Calculated properties

When Mg on In's site next to a vacancy of In in bixbyite In2O3 in Ia-3 (charge 0, spin 1, on the In site with 6 O at a mean 2.18 Å and the In site with 6 O at a mean 2.19 Å, about C1 symmetry, nucleus: In with 5 O at 2.09 to 2.16 Å, 2.97 Å from the atom with the most spin) is calculated with r2SCAN on HSE06 geometries, the quadrupolar coupling constant CQ of ¹¹⁵In is 308 MHz and the net spin within the atom's Voronoi cell is 0.002 electrons.
We ran r2SCAN with half a core hole on an O atom (neighbours Ga at 1.90 Å (which has 4 O), Ga at 2.00 Å (4 O), Ga at 2.12 Å (4 O), Ga at 2.14 Å (5 O); 2.28 Å from the defect) at an O vacancy (charge 0; the missing O was bonded to 3 Ga; nearest metals Ga at 1.5 Å, Ga at 1.7 Å, Ga at 2.0 Å, Ga at 2.8 Å and Ga at 3.1 Å) in Ga2O3 (amorphous) (broadening of 1 eV, energy axis shifted so the ZnO peak matches experiment) (remark: not checked against measurements; a learned potential made the glass) and found that its X-ray absorption cross-section σ at O K-edge peak 1 of 3 is 1.35 Mb, its peak absorption cross section at the oxygen K edge (2nd peak out of 3) is 1.00 Mb and its O K-edge absorption cross section at the 3rd of 3 peaks is 0.70 Mb.
We ran r2SCAN on r2SCAN+rVV10 geometries on an O atom (bonded to H and C) of intact adsorbed EtCOOH on bare Si(100), with buckled dimers (p(2×2)) (coverage 0.85 per nm²) and found that its ground-state Bader charge of O is -1.21 e, its final-state partial charge on O from Bader analysis, including the charge of the core hole is -0.77 e and its core-hole-induced increase in the adsorbate's Bader electron count (overestimates CT) is 0.37.
We ran r2SCAN+rVV10//rev-vdW-DF2 on the reaction Ti(CH3CH(CH3)O)(CH3C(CH3)O)* → Ti(CH3CH(CH3)O)* + CH3C(CH3)O* on Al-terminated γ-TiAl(110) (remark: the same calculation in rev-vdW-DF2 missed its lab check; the energy of spin polarization is rev-vdW-DF2's; the slab's lower magnetic state isn't used) and found that its transition-state energy relative to the adsorbed reactant is 1.83 eV.
When gaseous In(allyl)2 (name: bis(allyl)indium) is calculated with ωB97M-V//ωB97X-D3(BJ), the change in cation energy upon geometry optimization from the neutral structure is -0.74 eV and the energy of the optimised anion relative to the vertically formed anion is -0.38 eV.
We ran ωB97M-V//ωB97X-D3(BJ) on gaseous RuCl2(CO)3 (name: tricarbonyldichlororuthenium) and found that its Cl 3p character of the vertically ionized orbital is 61 %, its Ru 4d character of the vertically ionized orbital is 34 % and its √⟨r²⟩ of the orbital emptied upon vertical ionization is 2.0 Å.
We ran optB88-vdW//r2SCAN+rVV10 on the reaction Ru(chd)(CO)3 → Ru(chd)(CO)2* + CO* (Ru(chd)(CO)3 = tricarbonyl(1,3-cyclohexadiene)ruthenium) at a full inhibitor layer of pyridine (bound by pyridine → C5H4N* + ½ H2; 4.5 per nm²) on bare TiN(100) slab (1.78 nm² supercell) (remark: not checked against measurements; a higher saddle may lie on the way; from a constrained structure, not a true saddle) and found that its transition-state energy relative to the separated reactants is 1.50 eV and its ΔETS = ETS(with inhibitor) − ETS(without inhibitor), best site on each surface is 2.24 eV.
We ran PBEsol ΔSCF on r2SCAN+rVV10 geometries on a C atom (bonded to 2 H and 2 C; C-C 1.52 Å) of gaseous butanal (free gas-phase molecule) and found that its C 1s XPS binding energy on the vacuum scale with single-line experimental calibration is 290.93 eV and its C 1s core-level shift with respect to C bound to 4 H atoms in gaseous CH4 is 0.09 eV.
We ran rev-vdW-DF2 on TiBr4 on the Al-terminated (110) surface of Al3Ti (remark: this method missed its lab check; the program warned about an electronic state) and found that its adsorption energy E_ads (negative = bound) is -2.30 eV and its E_f [reference phases: Ti(s), HBr(g), H2(g)] is -7.19 eV.
When the gas-phase reaction CrF3 → CrF2 + F is calculated with r2SCAN-D4//PBE0-D3(BJ), the bond dissociation enthalpy at 298 K is 470.1 kJ mol⁻¹.
We ran PBEsol on HSE06 geometries on a H interstitial defect paired with a F interstitial defect in low quartz (silica) (defect charge -1, electron spin 1/2, point symmetry ~C1) (remark: this charge is never the stable one) and found that its summed spin population Σρ(F) is 0.01 electrons, its summed spin population Σρ(H) is 0.77 electrons, its summed spin population Σρ(O) is 0.21 electrons and its summed spin population Σρ(Si) is 0.01 electrons.
When CH3CH2OH on F/Ir(111) at an F precoverage of 11.6 atoms/nm² (surface cell area 1.03 nm²) is calculated with rev-vdW-DF2, the Bader charge on the adsorbate (net) is 0.36 e, the work function change upon adsorption, ΔΦ is -1.27 eV and the ω_max of the adsorbate (harmonic) is 3061 cm-1.